vdW-DF-cx predicts that 2H beta-GaSe (+1.6% biaxial strain in the (0001) plane, other dimensions held) has a lowest optical phonon at the zone centre (negative if imaginary) of 11.08 cm⁻¹. DFT (PBE) gives CaBe2CS (space group P3m1) (+1.2% biaxial strain in the (0001) plane) a lowest optical phonon at the zone centre (negative if imaginary) of 172.0 cm⁻¹ and a mean electronic relative permittivity of 7.237. SevenNet-0 (machine-learned potential) gives CdGeCO (space group R3m) a lowest optical phonon at the zone centre (negative if imaginary) of -85.44 cm⁻¹. DFT (PBE) predicts that AgZnPt2 (space group P4/mmm) (-3% biaxial strain in the (001) plane, other dimensions held) has a lowest optical phonon at the zone centre (negative if imaginary) of 108.6 cm⁻¹. PET-OMAD-S (machine-learned potential) gives ZrS2 (space group Fm-3m) a lowest optical phonon at the zone centre (negative if imaginary) of 153.6 cm⁻¹. PET-OMat-S (machine-learned potential) gives Al2InN3 (space group P3m1) (+3% uniaxial strain along [11-20]) a lowest optical phonon at the zone centre (negative if imaginary) of 111.2 cm⁻¹. MACE-MPA-0 (machine-learned potential) gives NiCoFeMn (space group Pmm2) (remark: not the ground state) a lowest optical phonon at the zone centre (negative if imaginary) of 136.5 cm⁻¹. PET-OMAD-S (machine-learned potential) gives Cu3Cl2Br (space group I4/mmm) a lowest optical phonon at the zone centre (negative if imaginary) of -79.32 cm⁻¹. MACE-MPA-0 (machine-learned potential) gives Al4PAs3 (space group Pc) a lowest optical phonon at the zone centre (negative if imaginary) of 84.13 cm⁻¹. DFT (PBE) gives RbAsF6 (space group R-3) a lowest optical phonon at the zone centre (negative if imaginary) of 41.36 cm⁻¹, a mean electronic relative permittivity of 1.870, a long-wavelength refractive index (mean over directions) of 1.367 and a birefringence (extraordinary less ordinary index) of 0.000. rVV10 predicts that SnPbBr4 (space group P4/nmm) has a lowest optical phonon at the zone centre (negative if imaginary) of -40.87 cm⁻¹. DFT (PBE) gives HfZrO4 (space group P-4m2) (+1% biaxial strain in the (001) plane) (remark: doubtful) a lowest optical phonon at the zone centre (negative if imaginary) of 24.00 cm⁻¹. SevenNet-l3i5 (machine-learned potential) gives Pt2Sb (space group P4/nmm) a lowest optical phonon at the zone centre (negative if imaginary) of 20.97 cm⁻¹. DFT-LDA predicts that Al2Ru (space group I4/mmm) (at 10 GPa) has a lowest optical phonon at the zone centre (negative if imaginary) of 284.3 cm⁻¹. SevenNet-0+D3(BJ) (machine-learned potential) gives half-Heusler SnNiTi (space group F-43m) a lowest optical phonon at the zone centre (negative if imaginary) of 175.4 cm⁻¹. EAM (force field) predicts that Mo3W5 (space group R32) has a lowest optical phonon at the zone centre (negative if imaginary) of 108.3 cm⁻¹. DFT (PBEsol) gives RuNi (space group P4/mmm) a lowest optical phonon at the zone centre (negative if imaginary) of 185.9 cm⁻¹. MACE-MPA-0 (machine-learned potential) gives SrCaCd2O4 (space group P4/mmm) a lowest optical phonon at the zone centre (negative if imaginary) of -148.7 cm⁻¹. DFT (PBE) gives PtZrSi (space group F-43m) (on the lattice of TiPtSi) a lowest optical phonon at the zone centre (negative if imaginary) of 254.2 cm⁻¹, a mean electronic relative permittivity of 15.56, a long-wavelength refractive index (mean over directions) of 3.945 and a birefringence (extraordinary less ordinary index) of 0.000. DFT (PBE) predicts that SiGe (space group P1) (at 2.5 GPa) has a lowest optical phonon at the zone centre (negative if imaginary) of 81.24 cm⁻¹. SevenNet-0+D3(BJ) (machine-learned potential) gives Ba2AlNbO6 (space group Fm-3m) a lowest optical phonon at the zone centre (negative if imaginary) of 127.5 cm⁻¹. SevenNet-l3i5 (machine-learned potential) gives TiZrNi2O6 (space group R3) a lowest optical phonon at the zone centre (negative if imaginary) of 157.8 cm⁻¹. DFT-LDA predicts that Sn3Sb4 (space group P6_3/m) has a lowest optical phonon at the zone centre (negative if imaginary) of -42.68 cm⁻¹. r2SCAN meta-GGA predicts that GaIn3P4 (space group Amm2) has a lowest optical phonon at the zone centre (negative if imaginary) of 55.61 cm⁻¹.